DFT results

Formula  Symmetry  Case  Method  Remark  Result  measured
Lu2ScCd9  P-3m1  on the lattice of Lu2ScIn9  GGA-PBE  -  average nearest-neighbor distance 3.216 angstrom; mean bond length between the Cd site and its 12 nearest neighbours 3.247 angstrom  -
CuCoNi2Al4  Pmmm, no. 47  uniaxially strained by +1% along [010]  GGA-PBEsol  -  lattice parameter a 2.852 angstrom; unit-cell edge length b 5.801 angstrom; unit-cell edge length c 5.759 angstrom; mass per unit volume 6.061 g/cm³; average nearest-neighbor distance 2.476 angstrom; shortest center-to-vertex distance in the Cu coordination polyhedron 2.525 angstrom  -
In2GaAlP4  Cm, no. 8  -  HSEsol  -  calculated minimum direct energy gap 1.989 eV  -
Ta2S5  I4/mmm, no. 139  -  DFT-LDA  -  atomic volume 33 Å³ per atom  -
WMoSe4  -  sheet  GGA-PBE  -  E_vac − E_CBM 3.8 eV  -
double perovskite Ba2NiMoO6  -  -  SevenNet-0 (machine-learned potential)  not the ground state  lowest Γ-point phonon frequency excluding acoustic modes (imaginary reported as negative) 103.3 cm⁻¹  -
SiGe  Imm2, no. 44  biaxial ε∥ = -2.25%, (100) plane  GFN1-xTB (tight binding)  -  lowest Γ-point phonon frequency excluding acoustic modes (imaginary reported as negative) 77.09 cm⁻¹  -
BiSb7Te12  R3m  -1% biaxial strain in the (0001) plane  PBE+D3(BJ)  -  atomic volume 31 Å³ per atom  -
Ge3Si3N8  R3, no. 146  (0001) biaxial strain, ε∥ = +1.6%, ε⊥ = 0  HSE06@PBE  -  calculated minimum direct energy gap 4.346 eV  -
ZrN (zirconium nitride)  P6_3/mmc, no. 194  -  GGA-PBE  -  density of states within about 0.2 eV of the Fermi energy 0.275 states/eV per atom; modulus of rigidity (Hill average) 143.8 GPa; isotropic Young's modulus in the Voigt–Reuss–Hill (VRH) scheme 360.1 GPa; c11 465.2 GPa; c12 135.8 GPa; c13 115.6 GPa  ZrN (fcc, Fm-3m): Young's modulus 510 GPa; ZrN (rock salt, Fm-3m): shear modulus 153 GPa (average shear modulus)
MnBi2S4  -  nanosheet, under an in-plane biaxial strain of +1%  PBEsol+U  -  net magnetization 0.7 μ_B/atom  -
Ti2MoCu3  P3m1  at 15 GPa  GGA-PBEsol  -  lattice parameter a 2.587 angstrom; unit-cell edge length c 13.15 angstrom; mass per unit volume 8.332 g/cm³; average nearest-neighbor distance 2.552 angstrom; mean bond length between the Mo site and its 12 nearest neighbours 2.666 angstrom  -